rev-vdW-DF2//r2SCAN+rVV10 run on fluorinated monoclinic HfO2(-111) surface at a F coverage of 18.3 nm⁻², ligand transfer F* + BBr3 → Br* + BFBr2, which hands Br to a top Hf atom (originally bonded to 5 F and 3 O), 1.31 nm² supercell (remark: not checked against measurements; a surface atom is also pulled from its site; the product has a lower form; the starting site has a lower form; the surface is metastable, as it has a lower form) finished: ΔE_rxn (separated reactants → separated products) = 0.04 eV, product desorption energy = 0.31 eV
HSE06-D3(BJ)//r2SCAN+rVV10 run on H-terminated GaN(0001), reaction In(CH3)3(g) + H* → In(CH3)2* + CH4(g) (exchange with a surface group; the molecule's C atom bonds to the surface group's H atom, and the rest of the molecule stays on the surface) at a surface Ga atom, 75% H coverage of the top-layer atoms, lateral cell area 1.05 nm² (remark: not checked against measurements; other bonds change too; the product isn't quite the equation's) finished: ΔE_rxn from the separated reactants to the separated products = -0.16 eV, E_rxn with the gaseous product still adsorbed, relative to the separated reactants = -0.34 eV, desorption energy of the gaseous product = 0.18 eV
r2SCAN+rVV10//rev-vdW-DF2 run on Al–Cl bond cleavage in Al(N(CH3)2)Cl2* to give Al(N(CH3)2)Cl* and Cl* on the Al-terminated γ-TiAl(110) surface (remark: this method puts whole depositions too far uphill; the slab's lower magnetic state isn't used) finished: ΔE_rxn (species adsorbed separately) = 0.27 eV
rev-vdW-DF2 run on dissociation of adsorbed CH3CH into adsorbed CH3C and H on Rh(211) (remark: not checked against measurements) finished: ΔE_rxn (species adsorbed separately) = -0.59 eV
rev-vdW-DF2//r2SCAN+rVV10 run on Si(100)-(2×1), with one Br on each dimer atom, etch step (*Si)SiBr3 + *Si-Br → *Si-*Si + SiBr4(g), where the two that stay were already bonded before the step (SiBr4 leaving, with a neighbour's Br; once the site has reacted with 2 HBr), 1.18 nm² cell (remark: not checked against measurements; includes the strain of a crowded layer) finished: reaction energy to the separated products, at the best site found = 0.26 eV, reaction energy to the adsorbed products, before desorption = -0.14 eV
rev-vdW-DF2 run on reaction CH3C(C)C(C)CH2* + O* → CH3C(C)C(C)CH* + OH* on the Ru(10-11) surface (remark: not checked against measurements) finished: ΔE_rxn (species adsorbed separately) = 0.60 eV
ωB97M-V//r2SCAN+rVV10 run on otherwise hydrogen-covered (0001) face of 4H-SiC with bilayer steps, reaction CH3* + H* → CH4(g) (recombinative desorption) at two neighbouring atoms of a step's edge (C-CH3 and C-H), 2.62 nm² supercell (remark: not checked against measurements; its electronic state is in doubt) finished: reaction energy to the adsorbed products, before desorption = 3.29 eV, desorption energy of the gaseous product = 0.17 eV
PBE0-D3(BJ) on r2SCAN+rVV10 geometries run on organosilicate glass (SiCOH) with two methyl groups to three Si (modelled as Si27C18O45H54), reaction Si-O + NH3 → Si-NH2 + H-O of one molecule with one Si-O bond, at one 1.63 Å bond picked for a low product, with the attacked Si bonded to 3 O and 1 C, and the leaving O to 2 Si at an angle of 138° to the bond (remark: the same calculation in r2SCAN+rVV10 missed its lab check on reaction energies; the glass is a bond-switching model) finished: net reaction energy E_rxn (reference: molecule in vacuum and empty glass matrix, negative values favorable) = 0.05 eV
ωB97M-V//r2SCAN+rVV10 run on amorphous InGaZnO4 with 6.9 OH per nm², etch step *Zn + *OH + HBr(g) → *Zn-Br + H2O(g) (HBr turning OH into H2O, with its Br going to Zn), 1.16 nm² cell (remark: not checked against measurements; one patch of a glass that a learned potential made; the surface is metastable, as it has a lower form) finished: ΔE_rxn (separated reactants → separated products) = -0.99 eV, energy change from the separated reactants to the products as adsorbed, desorption not included = -1.23 eV, product desorption energy = 0.24 eV
optB88-vdW//rev-vdW-DF2 run on the reaction Al(C2H5)3Cl* + NiCl* → Al(C2H5)2Cl* + Ni(C2H5)Cl* on Al/Ni-terminated NiAl(110) (remark: this method puts whole depositions too far uphill) finished: ΔE_rxn (species adsorbed separately) = -0.81 eV
r2SCAN+rVV10 run on Si52N56H16 supercell representing Si-rich amorphous SiN:H with 13 at% H, reaction Si-N + NH3 → Si-NH2 + H-N of one molecule with one Si-N bond, at one 1.75 Å bond picked for a low transition state, with the attacked Si bonded to 3 N and 1 Si, and the leaving N to 1 H and 2 Si at angles of 109° and 123° to the bond (remark: this method missed its lab check on reaction energies; the glass is a bond-switching model; the attacked bond doesn't fully break) finished: net reaction energy E_rxn (reference: molecule in vacuum and empty glass matrix, negative values favorable) = -0.45 eV
r2SCAN+rVV10//rev-vdW-DF2 run on RuH(PF3)(a) → RuH(a) + PF3(a) on the (110) face of CsCl-prototype RuSi terminated by both Ru and Si (remark: this method puts whole depositions too far uphill) finished: ΔE_rxn (species adsorbed separately) = 0.40 eV
optB88-vdW//rev-vdW-DF2 run on dissociation of adsorbed SiCl3 into adsorbed SiCl2 and Cl on Mo(110) (remark: not checked against measurements) finished: ΔE_rxn (species adsorbed separately) = -0.87 eV
r2SCAN+rVV10 run on amorphous Si3N4 with 4.3 NH2 and 4.3 NH per nm², carrying the product of N-H* + Ru(C6H6)(chd) → N-Ru(C6H6)(chd·H)*, reaction Ru(C6H6)(chd·H)* + H2 → RuH(C6H6)(chd·H)* + H* (with that H on an atom that held the fragment), surface cell area 1.16 nm² (remark: not checked against measurements; its edge-sharing tetrahedra may be unusually reactive; one patch of a glass that a learned potential made; the precursor's own reaction is doubtful; the slab has a lower form) finished: energy change of reaction from isolated reactants to adsorbed products = -0.48 eV
rev-vdW-DF2 run on the reaction NbCp(CO)* → Nb(CO)* + (Cp)* on Si-terminated NbSi2(10-12) (remark: this method puts whole depositions too far uphill; the surface itself rearranges) finished: ΔE_rxn (species adsorbed separately) = 1.43 eV
optB88-vdW//r2SCAN+rVV10 run on OH-covered Cu2O(100) (5.6 bridging OH per nm²), a model for native Cu oxide, reaction O-H* + MoCl5 → O-MoCl4* + HCl at a full inhibitor layer of (dimethylamino)trimethylsilane (bound by SiMe3(NMe2) + H* → SiC3H9* + C2H7N; 2.8 per nm²), surface cell area 1.43 nm² (remark: not checked against measurements) finished: ΔE_rxn (separated reactants → separated products) = 0.57 eV
rev-vdW-DF2//r2SCAN+rVV10 run on methylated amorphous SiO2 (a model of SiOCH), with 2.8 Si-CH3 and 1.4 OH per nm², reaction O-H* + Hf(NMe2)4 → O-Hf(NMe2)3* + HNMe2 (Hf(NMe2)4 = tetrakis(dimethylamido)hafnium) at a full inhibitor layer of (dimethylamino)trimethylsilane (bound by SiMe3(NMe2) + H* → SiC3H9* + C2H7N; 0.7 per nm²), 1.45 nm² cell (remark: not checked against measurements; one patch of a glass that a learned potential made; the slab may have a lower form) finished: energy change of reaction from isolated reactants to adsorbed products = -1.35 eV, ΔE_rxn (separated reactants → separated products) = -0.81 eV
optB88-vdW//rev-vdW-DF2 run on the reaction cyclo[CH2CHCHCHCHCH]* → C6H6* + H* on Si-terminated C49-TiSi2(021) (axes a < c < b) (remark: not checked against measurements; the surface itself rearranges) finished: ΔE_rxn (species adsorbed separately) = -0.23 eV
r2SCAN+rVV10 run on F-terminated Si0.5Ge0.5(100)-(2×1) with one F per dimer atom, etch step (*Si)2SiF2 → the surface without it + SiF2(g) (SiF2 leaving; once the site has reacted with 1 F2), attack on the 2.34 Å bond of Si, initial distances to F, F, Si and Si of 1.59, 1.59, 2.34 and 2.34 Å respectively, 1.22 nm² slab cell (remark: this method missed its lab check on desorption; one random arrangement of the alloy) finished: rxn energy (to sep. products) = 3.37 eV
RPBE//rev-vdW-DF2 run on *AlH(CH3) → *Al(CH3) + *H on theta-CuAl2(001) (Al-terminated) (remark: this method puts whole depositions too far uphill) finished: ΔE_rxn (species adsorbed separately) = 0.37 eV
RPBE//rev-vdW-DF2 run on the reaction MoH2(cyclo[CCHCHCHCH])(Cp)* → MoH2(Cp)* + cyclo[CCHCHCHCH]* on Si-terminated Mo3Si(110) (remark: this method puts whole depositions too far uphill) finished: ΔE_rxn (species adsorbed separately) = -0.03 eV
PBE0-D3(BJ) on r2SCAN+rVV10 geometries run on amorphous Si40O70 cell representing SiOₓ at x = 1.75, reaction Si-O + HF → Si-F + H-O of one molecule with one Si-O bond, mean value for 3 representative bonds (remark: the same calculation in r2SCAN+rVV10 missed its lab check on reaction energies; the glass is a bond-switching model; at some sites the attacked bond doesn't fully break) finished: net reaction energy E_rxn (reference: molecule in vacuum and empty glass matrix, negative values favorable) = 0.64 eV
rev-vdW-DF2 run on the reaction SiI2OC(CH3)(CHC(CH3)(O))* → SiIOC(CH3)(CHC(CH3)(O))* + I* on Ni/Si-terminated NiSi(111) (remark: not checked against measurements) finished: ΔE_rxn (species adsorbed separately) = -0.53 eV
rev-vdW-DF2 run on the reaction HF* + O* → OH* + F* on Ir(111) (remark: not checked against measurements) finished: ΔE_rxn (species adsorbed separately) = 0.18 eV